Calculated properties

formula; space group; theory; calculated band gap [eV]
NiTeF2; R-3m; DFT-HSE06; 0.00